Computed values

crystal, space group, functional, result
VNi6In, P4/mmm, r2SCAN, shear modulus of elasticity 96.8 GPa; Young's modulus E 251 GPa; ν 0.29; density 9.20 g/cc; bulk modulus B 203 GPa; universal anisotropy index A^U 0.54
SrRhPtGe2, I-4m2, r2SCAN, imaginary part of the interband dielectric function at 0.5 eV 54; imaginary part of the interband dielectric function at 0.75 eV 30; imaginary part of the interband dielectric function at 1 eV 24; imaginary part of the interband dielectric function at 1.25 eV 17; imaginary part of the interband dielectric function at 1.5 eV 13; imaginary part of the interband dielectric function at 2 eV 13